Simulation summary

Compound & Space group & System & Functional & Remark & Result & experiment \\
\hline
HfZr3Se8 & R-3m, No. 166 & - & r2SCAN+D3(BJ) & - & directional harmonic mean hole mass ⟨1/mh*⟩⁻¹ 0.281 m_e & - \\
Nb2Pd9In & P4/mmm, No. 123 & - & DFT-r2SCAN & - & N(E) within ~0.4 eV of EF 0.745 states/eV per atom & - \\
CsMnBr3 & P63/mmc, No. 194 & - & DFT-r2SCAN & not the ground state & lattice parameter along the a axis 7.686 angstrom; c-axis length 6.522 angstrom; volumetric mass density 4.256 g/cm3; mean distance to the closest neighbouring atom 2.921 angstrom; average distance between Cs and its 12 nearest neighbours 3.917 angstrom & a = 7.609 Å (CsNiCl3 type), density 4.33 g/cm³ (CsNiCl3 type, X-ray density) \\
zinc-blende ZnTe & - & (110)-oriented surface, 8.6 Å thick film & optB86b-vdW & - & calculated minimum direct energy gap 1.738 eV & bulk ZnTe (F-43m): band gap 2.26 eV (298 K) \\
Ni9Al2Si & P4/mmm & - & DFT-r2SCAN & - & volume 10.8 Å^3/atom & - \\
YPdGa2 & Cmcm, No. 63 & (010)-oriented surface, 10.0 Å thick film & PBEsol+DMFT & - & largest long-lived d-shell local moment in the paramagnetic state 0.024 μ_B; largest instantaneous d-electron local moment 0.779 μ_B; mass enhancement m*/m 1.005 & - \\
MgZnIn4O8 & R3m, No. 160 & substitutional cadmium impurity at the indium site (Cd_In) (4-fold site), with 25% cadmium & DFT-PBEsol & - & net magnetic moment of the simulation cell (spin only) 1 μ_B; highest spin moment of any atom 0.153 μ_B & - \\
In4AlP2Sb3 & Imm2, No. 44 & - & r2SCAN+D3(BJ) & doubtful: it includes the strain energy of another functional's geometry & formation energy from the elements -0.24 eV atom⁻¹ & - \\
Pd2AuBi & Fm-3m, No. 225 & substitutional silicon impurity at the bismuth site (Si_Bi), 1 out of 8 & PET-MAD-S 1.6 (machine-learned potential) & - & substitution energy E_sub -0.57 eV & - \\
In3Se3S & R-3m & - & DFT-r2SCAN & - & volumetric mass density 5.439 g/cm3; mean distance to the closest neighbouring atom 2.658 angstrom; lattice parameter along the a axis 8.066 angstrom; c-axis length 19.95 angstrom; average distance between S and its 4 nearest neighbours 2.669 angstrom; average distance between Se and its 4 nearest neighbours 2.762 angstrom & - \\
TiMnRh2 & P4/mmm, No. 123 & - & DFT-r2SCAN & - & total magnetic moment per atom 1.25 Bohr magnetons per atom & - \\
HfTiNi2Si8 & P1, No. 1 & neutral missing silicon atom (V_Si) (site 1 of 8), vs. pure elements, 36 atoms/cell & r2SCAN+rVV10 & doubtful: a label or description may not fit the structure that was computed & defect formation enthalpy ΔHf 0.70 eV & - \\